Simulation summary

crystal & space group & case & functional & a$_{iso}$(¹⁷O) [MHz] & ¹⁷O dipolar hyperfine coupling T (A∥ = a$_{iso}$ + 2T) [MHz] & ¹⁷O quadrupole coupling constant [MHz] & Voronoi atomic spin population ρ [electrons] \\
\hline
ordered Hf$_{0.5}$Zr$_{0.5}$O$_{2}$ & Pc & defect pair of a substitutional W impurity at the Hf site and a substitutional Al impurity at the Zr site, polar orthorhombic phase, Hf and Zr in alternate (001) planes, charge 0, spin 1/2, about C1 symmetry, nucleus: O with 1 W at 1.97 Å, 1 Hf at 2.19 Å and 1 Zr at 2.26 Å, 1.97 Å from the atom with the most spin & PBEsol on HSE06 geometries & 2.38 & -4.84 & 2.64 & 0.043 \\
MgO & Fm-3m & F on O's site next to Sc on Mg's site, charge +1, spin 1/2, about C2v symmetry, nucleus: O with 6 Mg at 2.09 to 2.10 Å, 4.7 Å from the atom with the most spin, mean of 2 alike & PBEsol on HSE06 geometries & -10.4 & -0.14 & 0.09 & 0.002 \\